With r2SCAN, we obtain for a neutral O vacancy (site 2 of 2) in SrCaCr2O8 (space group I-4m2) (36-atom cell) a net spin magnetization integrated over the cell of 2 μB and a maximum local spin moment of 1.392 μB. Calculations on a zinc-for-niobium substitution in cubic perovskite NbBaO3 (space group Pm-3m, cubic) (1 in 8) with PBEsol (remark: doubtful) yield a N(E) within ~0.4 eV of E_F of 0.280 states/eV per atom. With r²SCAN+SOC, we obtain for the (100) surface of Ba3Sr2Ca (space group Cmmm) (6.6 Å film) (remark: doubtful) a N(E) within ~0.2 eV of E_F of 1.261 states/eV per atom. With PBEsol, we obtain for Y5CN4 (space group R-3m, rhombohedral) a N(E) within ~0.2 eV of E_F of 0.236 states/eV per atom, a Voigt–Reuss–Hill shear modulus of 110.2 GPa, a Hill Young's modulus E_H of 269.4 GPa, a c11 of 305.1 GPa, a c12 of 92.15 GPa and a c13 of 88.75 GPa. Calculations on the (110) surface of Tl4ZrTe4 (space group C2/m) (12.1 Å film) with PBEsol yield a VBM depth below vacuum of 4.6 eV. With vdW-DF, we obtain for a neutral Te vacancy (site 6 of 6) in MgCd4HgTe6 (space group Cm) (36-atom cell, from the pure elements) (remark: doubtful: it includes the strain energy of another functional's geometry) a formation energy E_f of 1.3 eV. With PBEsol, we obtain for the (110) surface plane of AlPtFeHf (space group F-43m, cubic) (10.9 Å film) (remark: doubtful) a surface formation energy of 1.9 J m-2. With PBEsol, we obtain for a thin (10-10)-oriented layer of ZnTi2N (about 13 Å thick, with Cr for the outermost Ti) a workfunction of 3.7 eV. Calculations on a neutral native barium interstitial in Sn3SrBa4O12 (space group Im-3m, cubic) (40-atom cell) with HSE06 yield a N(E) within ~0.4 eV of E_F of 0.476 states/eV per atom. With r2SCAN, we obtain for an antimony-for-tin substitution in SnV6Ge (space group Pm-3, cubic) (1 in 4) a cell parameter a of 4.836 Å, an average distance from the dopant site to its 12 nearest neighbors of 2.723 Å and a per-atom volume change ΔV/V_0 of -0.174 %. With r2SCAN, we obtain for the (100) surface plane of OsCeSi3 (space group I4mm, tetragonal) (12.5 Å film) a surface formation energy of 1.6 J m-2. Calculations on the (10-10) surface plane of PbCa2Br6 (space group P-31m, trigonal) (12.6 Å film) with PBEsol+D3(BJ) yield an electron affinity of 2.9 eV.